At the r2SCAN, from the optical spectrum level, AlMoHf (Amm2, no. 38) shows a plasma energy of the free electrons of 2.45 eV. According to r2SCAN, from the optical spectrum, Zr4CuS8 (F-43m, no. 216) has a plasma energy of the free electrons of 2.38 eV. According to r2SCAN, from the optical spectrum, HfIr2Si (Cmcm, no. 63) has a plasma energy of the free electrons of 3.34 eV. At the r2SCAN, from the optical spectrum level, GaTi2C MAX phase (P6_3/mmc, no. 194) shows a plasma energy of the free electrons of 3.89 eV.